Calculations on one He atom in glassy LaAlO3 (at one cell's bottleneck, in a ring of 3 Al, 1 La and 4 O atoms, centred 2.04 Å from the nearest atom of the undisturbed glass, closest contact He to O 2.20 Å) with r²SCAN+rVV10 (remark: not checked against measurements; a learned potential made the glass) yield a percolation barrier for permeation through the glass, measured from the free gas of 1.08 eV and a ΔZPE (permeation barrier) of 0.08 eV.

With r²SCAN+rVV10, we obtain for one NO molecule in glassy TiSi2O6 (remark: not checked against measurements; a learned potential made the glass; the search can miss sites where the gas takes an electron or reacts; in some cells the top is approximate, as no saddle converged) a permeation energy barrier ΔE_perm (top of the easiest pathway through the glass, with the free gas as zero), median value for 5 cells of 0.67 eV and an activation energy for permeation with ZPE correction (peak of the most favourable route through the glass, measured from the free gas, median across 5 cells) of 0.73 eV.